[LAK on r²SCAN geometries] amorphous InGaZnO4 of low density (4.75 g/cm³), In atom (bonded to 4 O; to 5 O without the defect; 2.43 Å from the defect) at an O vacancy (charge +2; the missing O was bonded to 1 In and 1 Ga; nearest metals In at 2.4 Å, Ga at 2.5 Å, In at 3.0 Å, Ga at 3.3 Å and Zn at 3.3 Å) (remark: such values missed their lab check, which had only other elements; a learned potential made the glass; includes a lasting rearrangement of the glass): ¹¹⁵In quadrupole coupling C_Q (eQV_zz/h) = 609 MHz